Calculated properties

According to harmonic phonons in HSE06 (as a correction to r2SCAN's, with PBEsol+U's Born charges), cubic Ba2MnTiO6 [Fm-3m, cubic] has a highest phonon at Γ without the LO shift by HSE06 of 732 cm⁻¹, a most imaginary phonon (negative, or 0 if there is none) by HSE06 of -171 cm⁻¹, a lowest optical phonon at Γ (negative if imaginary) by HSE06 of -171 cm⁻¹, a lowest phonon among the waves that double the cell (negative if imaginary) by HSE06 of -157 cm⁻¹ and a highest phonon by HSE06 of 735 cm⁻¹.